DFT results

Calculations on a two-dimensional crystal of Mo2S3Se with GGA-PBE yield a mean distance to the nearest neighbour of 2.432 Å, a height between the outermost atoms of 3.283 Å, a lattice constant a of 3.217 Å, a lattice constant b of 5.566 Å and a mean distance from the Mo site to its 6 nearest neighbours of 2.445 Å.
Calculations on B4N3P (space group Cm) (+1.5% biaxial strain in the (001) plane, other dimensions held) with GGA-PBEsol yield a mean distance to the nearest neighbour of 1.643 Å, a shortest distance from P to its first shell of neighbours of 1.811 Å and a longest distance from P to its first shell of neighbours of 1.876 Å.
With GGA-PBEsol, we obtain for rhombohedral BiInO3 (space group R32) (+1.5% shear strain between [1-100] and [11-20]) a mean distance to the nearest neighbour of 2.221 Å, a shortest distance from Bi to its first shell of neighbours of 2.288 Å and a longest distance from Bi to its first shell of neighbours of 2.477 Å.
Calculations on trigonal MgCd2S2Se (space group P3m1) (on the lattice of MgZn2S2Se) with GGA-PBE yield a mean distance to the nearest neighbour of 2.412 Å and a mean distance from the Cd site to its 4 nearest neighbours of 2.460 Å.
With PBE+D3(BJ), we obtain for monoclinic IrPtS2Te2 (space group Cm) (+1.5% biaxial strain in the (001) plane, other dimensions held) a mean distance to the nearest neighbour of 2.509 Å, a shortest distance from Te to its first shell of neighbours of 2.602 Å and a longest distance from Te to its first shell of neighbours of 2.646 Å.
With DFT-LDA, we obtain for Pt2NiZn (space group C2/m) (on the lattice of Pt2NiCd) a mean distance to the nearest neighbour of 2.699 Å and a mean distance from the Zn site to its 12 nearest neighbours of 2.739 Å.
Calculations on Ca3ZnCu2O6 (space group P2/m) (on the lattice of Ca3CdCu2O6) with GGA-PBE yield a mean distance to the nearest neighbour of 2.125 Å and a mean distance from the Zn site to its 4 nearest neighbours of 2.045 Å.
Calculations on monoclinic TiIr2PtSi4 (space group Pm) (-3% uniaxial strain along [010], other dimensions held) with r²SCAN yield a mean distance to the nearest neighbour of 2.391 Å, a shortest distance from Ti to its first shell of neighbours of 2.529 Å and a longest distance from Ti to its first shell of neighbours of 2.667 Å.